Formula	Symmetry	System	Functional	DOS within ~0.2 eV of EF [states/eV per atom]
BaAg2Sn2	I4/mmm	+1.5% biaxial strain in the (100) plane	PBEsol+SOC	0.370
Ta4Nb3	P6/mmm	-2.4% biaxial strain in the (0001) plane	LDA	0.859